DFT results

We ran RPBE on r2SCAN geometries on Ru migration by the interstitial mechanism in TaN in P-62m (remark: not checked against measurements) and found that its diffusion barrier along [001] is 2.34 eV and its Em (3D) is 2.73 eV. When interstitial gold (Au_i) diffusion in rutile SnO2 (path: the lowest for long-range travel along one line, charge +3) is calculated with r2SCAN (remark: not checked against measurements), the migration barrier is 0.80 eV, the pressure derivative of the migration barrier, dE_m/dP is 0.0 Å^3, the strain derivative of the migration barrier for biaxial strain in the (001) plane (tensile positive) is -35 meV/% and the strain coefficient of the migration energy under uniaxial tension along [100] is -7 meV/%. When interstitial zinc (Zn_i) diffusion in HfC in Fm-3m, no. 225 is calculated with PBEsol on r2SCAN geometries (remark: not checked against measurements), the Em (3D) is 1.72 eV and the dissolution energy of Zn at the rate-limiting saddle point (reference: bulk zinc) is 8.11 eV. We ran optB86b-vdW on r2SCAN geometries on interstitial rhenium (Re_i) diffusion in WC in P-6m2, no. 187 (remark: not checked against measurements) and found that its migration barrier within the (001) plane is 1.76 eV, its upper bound on the migration barrier for three-dimensional diffusion is 3.97 eV and its dissolution energy of Re at the rate-limiting saddle point (reference: bulk rhenium) is 13.11 eV. When lanthanum diffusion by exchange with a vacancy in Ta2C in P-3m1, no. 164 (replacing tantalum, with a tantalum-site vacancy as its partner) is calculated with r2SCAN (remark: not checked against measurements; activation energies built on it missed their lab check), the migration barrier within the (001) plane is 5.04 eV, the upper bound on the migration barrier for three-dimensional diffusion is 7.30 eV and the energy of the highest solute–vacancy exchange transition state above the lowest-energy solute–vacancy pair is 5.04 eV. When interstitial iron (Fe_i) diffusion in TiAlN2 in I4_1/amd, no. 141 (ordered alloy) is calculated with RPBE on r2SCAN geometries (remark: not checked against measurements), the diffusion barrier along [100] is 0.89 eV, the Em (3D) is 1.12 eV and the dissolution energy of Fe at the rate-limiting saddle point (reference: bulk iron) is 7.32 eV. When Au migration by the interstitial mechanism in ZrC in Fm-3m is calculated with r2SCAN (remark: not checked against measurements), the Em (3D) is 3.22 eV, the dissolution energy of Au at the rate-limiting saddle point (reference: bulk gold) is 9.72 eV, the relative energy of the true interstitial configuration, referenced to the most stable configuration with the atom on a host site is 2.60 eV and the diffusion barrier between interstitial sites, excluding paths that rest on a host atom's site is 0.62 eV. We ran RPBE on diffusion of the substitutional Cl–V_Ir complex along the [1-10]-axis Σ3 (112) symmetric tilt grain boundary of IrAl (CsCl type) (remark: not checked against measurements; a path might leave an antisite behind; a lower path may exist) and found that its diffusion barrier along [11-1] is 5.21 eV, its migration barrier along the easiest direction, referenced to bulk is 0.23 eV and its migration barrier in the easiest direction minus the bulk's, plus the segregation energy is -1.21 eV. We ran optB86b-vdW on r2SCAN geometries on gold diffusion by exchange with a vacancy in Re in P6_3/mmc, no. 194 (replacing rhenium, with a rhenium-site vacancy as its partner) (remark: not checked against measurements) and found that its migration barrier within the (001) plane is 1.86 eV, its upper bound on the migration barrier for three-dimensional diffusion is 2.08 eV, its energy of the highest solute–vacancy exchange transition state above the lowest-energy solute–vacancy pair is 1.71 eV and its Eb(solute–vacancy), with Eb > 0 for attraction is 0.27 eV. We ran optB86b-vdW on r2SCAN geometries on interstitial beryllium (Be_i) diffusion in Ta in P4_2/mnm, no. 136 (remark: not checked against measurements; activation energies built on it missed their lab check) and found that its Em (3D) is 0.89 eV. We ran optB86b-vdW on r2SCAN geometries on gold diffusion by exchange with a vacancy in VN in P-6m2, no. 187 (replacing vanadium, with a vanadium-site vacancy as its partner) (remark: not checked against measurements; a structure wasn't relaxed in its final electronic state; activation energies built on it missed their lab check) and found that its migration barrier within the (001) plane is 3.14 eV, its upper bound on the migration barrier for three-dimensional diffusion is 3.16 eV and its energy of the highest solute–vacancy exchange transition state above the lowest-energy solute–vacancy pair is 2.48 eV. We ran RPBE on r2SCAN geometries on Zn migration by the interstitial mechanism in TiSi2 in Cmcm (axes a < c < b) (remark: not checked against measurements) and found that its diffusion barrier along [100] is 1.39 eV, its migration barrier within the (010) plane is 1.48 eV, its Em (3D) is 2.18 eV and its dissolution energy of Zn at the rate-limiting saddle point (reference: bulk zinc) is 4.93 eV.